DFT results

ε-ZrH2 (I4/mmm, tetragonal), structure optimized with r2SCAN by PBEsol + Boltzmann transport with a constant relaxation time (remark: the same calculation in r2SCAN missed its lab check on Hall coefficients for a constant mean free path) => low-field ordinary Hall constant at 295 K for a field applied along the a direction (positive if hole-like) -4.24 ×10⁻¹⁰ m³/C, ordinary weak-field Hall coefficient at 295 K with the field along the c axis (negative for electron-like carriers) -11.5 ×10⁻¹⁰ m³/C, ordinary RH at 295 K (low-field limit, directional average, negative if electron-like) -6.67 ×10⁻¹⁰ m³/C
homogeneous gas-phase silylation step SiH2I2 + Si2H6 → SiH3SiH2I + SiH3I by transition-state theory with Eckart tunneling on CCSD(T)//ωB97X-D3(BJ) (remark: not checked against measurements; its basis overbinds saddles with such heavy atoms, so the barrier is probably too low) => log10 rate constant (cm3 molecule-1 s-1, 100 °C, high-P limit) -47.1, log10 rate constant (cm3 molecule-1 s-1, 200 °C, high-P limit) -40.1, log10 rate constant (cm3 molecule-1 s-1, 300 °C, high-P limit) -35.6, log10 rate constant (cm3 molecule-1 s-1, 400 °C, high-P limit) -32.4
free-standing (-111) slab of monoclinic (P21/c) ZrO2 with 5 cation layers, 44 Å² surface cell, 5 H2O added to each of the top and bottom faces by r²SCAN+rVV10 (remark: not checked against measurements; some molecules are loosely bound and turn easily; sensitive to the arrangement of H; the k-mesh can miss a band edge) => χ (bulk CBM, two-surface average) 1.61 eV
Al(CH3CH(CH2)CH3)Cl* → AlCl* + CH3CH(CH2)CH3* on the Al-terminated Al3Ti(110) surface by r²SCAN+rVV10//rev-vdW-DF2 (remark: this method puts whole depositions too far uphill) => reaction energy relative to isolated adsorbed species, without coadsorbate interactions 0.53 eV
NH3* → NH2* + H* on Ni/Si-terminated NiSi(111) by harmonic transition-state theory on r²SCAN+rVV10//rev-vdW-DF2 (remark: the same calculation in rev-vdW-DF2 missed its lab check on barriers) => log10(kf/s⁻¹) at 200 °C 5.9, log10(kf/s⁻¹) at 300 °C 7.0, log10(kf/s⁻¹) at 400 °C 7.8, log10 of the backward rate constant in site⁻¹ s⁻¹ at 300 °C and unit coverages 0.6, log₁₀ of the surface reaction probability per collision from the gas phase at 300 °C 0.0
single gas-phase pair of neutral Ti and Os atoms, lowest electronic state found, head-on collision, vs. center-of-mass energy by scalar-relativistic Hartree-Fock (remark: not checked against measurements; lacks spin-orbit coupling, which matters here) => r_min at 10 eV 1.511 Å, r_min at 30 eV 1.292 Å, r_min at 100 eV 1.057 Å
gaseous ZnMe(CH2SiMe3), name: methyl(trimethylsilylmethyl)zinc by ωB97M-V without VV10//ωB97X-D3(BJ) => μ 0.36 D
hydroxylated (0001) surface of α-Al2O3 at a bridging OH coverage of 15.3 nm⁻², band of the O-H stretch of OH bonded to two Al (the lower in wavenumber of 2 such; one mode per cell) at the reacting site before the step O-H* + SiH2Cl2 → O-SiH2Cl* + HCl, cell covering 1.4 square nanometres by rev-vdW-DF2 (remark: not checked against measurements) => out-of-plane IR intensity per cell 6.3 km/mol
electron-induced dipolar dissociation of gaseous CH3OO into O⁻ and rearranged OCH3⁺, parent molecule: methylperoxyl radical by ωB97M-V//ωB97X-D3(BJ) (remark: not checked against measurements) => thermochemical onset at 0 K 8.33 eV
otherwise H-covered Si(110), reaction SiH3* + H* → SiH2* + H2(g) (elimination from an adsorbed fragment; the group's H leaves with the other site's H) at two bonded surface atoms (Si-SiH3 and Si-H), 1.25 nm² cell by r²SCAN+rVV10 (remark: not checked against measurements; the path's product lies well above the lowest) => reaction energy with products at infinite separation 2.53 eV, surface reaction energy excluding product desorption 2.45 eV, E_des of the gaseous product 0.08 eV
the gas-phase dissociative electron attachment e⁻ + NbF4(NCO) → NbF3(NCO) + F⁻ by ωB97M-V//ωB97X-D3(BJ) (remark: not checked against measurements) => thermochemical onset at 0 K 1.79 eV
GaEt3 adsorbed on bare wurtzite ZnO(10-10), molecular adsorbate, areal density 0.75 nm⁻² by r²SCAN+rVV10 => shortest Ga-Zn bond length between adsorbate and surface 2.60 Å, shortest C-Zn bond length between adsorbate and surface 2.14 Å, shortest Ga-O bond length between adsorbate and surface 1.96 Å, largest Ga-C bond length change, adsorbed minus free molecule 0.291 Å, largest C-H bond length change, adsorbed minus free molecule 0.016 Å
single gas-phase pair of neutral C and I atoms, lowest electronic state found, relative to the separated-atom limit by scalar-relativistic ωB97M-V (remark: not checked against measurements; the basis may hold a barely bound electron too tightly) => interaction energy ΔE_int at 0.15 Å 10404.7 eV
methylated amorphous SiO2 with 2.8 Si-CH3/nm² and 1.4 OH/nm² (model of SiOCH), Hf(NO3)4 adsorbed, cell footprint 1.45 nm² by transition-state theory on r²SCAN+rVV10 (remark: not checked against measurements; one patch of a glass that a learned potential made; the slab may have a lower form) => Arrhenius Ea for molecular desorption at 250 °C 0.98 eV, log10(ν_des / s⁻¹) for desorption of the intact molecule at 250 °C 19.4, base-10 logarithm of the rate constant for desorption of the intact molecule in s⁻¹ at 150 °C 7.7, base-10 logarithm of the rate constant for desorption of the intact molecule in s⁻¹ at 250 °C 9.9, base-10 logarithm of the rate constant for desorption of the intact molecule in s⁻¹ at 350 °C 11.4, base-10 logarithm of the rate constant for desorption of the intact molecule in s⁻¹ at 450 °C 12.5
bixbyite In2O3 (Ia-3, cubic), S-for-O substitution, total spin moment of 0 μB in the +6 charge state and 1 μB in the +5 charge state by r2SCAN (remark: it has rearranged away from the named sites; the same atoms are lower as another defect; one charge is never the lowest (negative U); an unsure charge correction; from an extrapolated curve; such values missed their lab check) => relaxation energy in charge state +6, from the equilibrium geometry of charge state +5 2.82 eV, relaxation energy in charge state +5, from the equilibrium geometry of charge state +6 2.03 eV
free-standing defect-free H-phase WSe2 monolayer with one Ir adatom, at 2% biaxial tensile strain by rev-vdW-DF2 on r²SCAN+rVV10 geometries (remark: the same calculation in r2SCAN+rVV10 missed its lab check) => E_sheet + E_free atom − E_sheet+atom at the most stable site 3.59 eV
tetragonal (P42/nmc) HfO2 with Ce on 6.25% of the cation sites, clamped to the polar phase's (111) plane at +2% biaxial strain, in its own lowest orientation, one quasi-random Hf30Ce2O64 cell by LDA (remark: the same calculation in r2SCAN+rVV10 missed its lab check; the tetragonal cell is distorted, and is tetragonal only on average) => energy relative to the polar o-phase (Pca2_1) film 19.1 meV per formula unit
low-density a-InGaZnO4 model with ρ = 4.75 g·cm⁻³, O atom (of a hydroxyl; neighbours Ga at 1.92 Å (which has 4 O), Ga at 1.96 Å (4 O); H at 0.967 Å; 0.97 Å from the defect) at an O vacancy holding two H (charge +2; as one H on metal and a hydroxyl; the missing O was bonded to 2 In and 1 Ga; nearest metals Ga at 1.7 Å, In at 2.0 Å, In at 2.4 Å, Ga at 3.3 Å and Zn at 3.8 Å) by r²SCAN ΔSCF (remark: a learned potential made the glass; without the cell's charged background, about 0.2 eV higher per unit of positive charge) => O 1s core-level shift (CLS) from the mean O binding energy in the pristine film 2.51 eV
reaction Ta((CH3)3CN)(N(CH3)2)2N* → Ta((CH3)3CN)(N(CH3)2)N* + N(CH3)2* on N-terminated ε-TaN(10-11) by optB88-vdW//rev-vdW-DF2 (remark: the same calculation in rev-vdW-DF2 missed its lab check) => activation barrier relative to the adsorbed reactant 0.39 eV
W (110), bare, tricarbonyl(trimethylenemethane)ruthenium adsorbed on a full inhibitor layer of pyridine (bound by pyridine → C5H4N* + ½ H2; 4.7 per nm²), cell footprint 1.48 nm², gas pressure set to 10 Pa by transition-state theory on rev-vdW-DF2//r²SCAN+rVV10 (remark: not checked against measurements; with estimated vibrations) => log10 of the equilibrium fractional coverage of the molecular (non-dissociated) precursor state at 250 °C, ignoring its reactions -10.6
HNMe2 adsorbed on Si0.5Ge0.5(100), with OH on each dimer's Si and H on its Ge, on alternate sides of the row, molecular adsorbate, areal density 0.82 nm⁻² by RPBE-D3//r²SCAN+rVV10 (remark: not checked against measurements; one random arrangement of the alloy) => ΔE_ads (negative means binding) -0.78 eV
the gas-phase dissociation RuCl → Ru + Cl by r²SCAN-D4//ωB97X-D3(BJ) (remark: not checked against measurements; includes a large, rough spin-orbit shift; an atom's spin-orbit lowering may be too small) => ΔE_diss(0 K) 3.76 eV
clean C54-TiSi2(001), Zr atom (bonded to 4 Cl, and to 2 Si and 2 Ti of the surface) of intact adsorbed ZrCl4, surface coverage 0.64 nm⁻² by RPBE ΔSCF on r²SCAN+rVV10 geometries (remark: not checked against measurements; the thin slab distorts; the surface is metastable, as it has a lower form; partly dissociated, with a bond stretched by over 18%; less sure for a transition metal in a compound) => Zr 3d5/2 BE shift from Zr with 4 bonded Cl neighbors in ZrCl4 vapor (WF of the adsorbate-free surface added) -5.67 eV
orthorhombic RuB2, at the r2SCAN equilibrium geometry, lattice constants ordered a < c < b by PBEsol => ballistic conductance per unit area across the (001) plane 0.320 ×10¹⁵ S/m², ballistic conductance per unit area across the (100) plane 0.340 ×10¹⁵ S/m², ballistic conductance per unit area across the (010) plane 0.479 ×10¹⁵ S/m², ballistic conductance per unit area across the (110) plane 0.363 ×10¹⁵ S/m², ballistic conductance per unit area across the (101) plane 0.345 ×10¹⁵ S/m², ballistic conductance per unit area across the (011) plane 0.412 ×10¹⁵ S/m²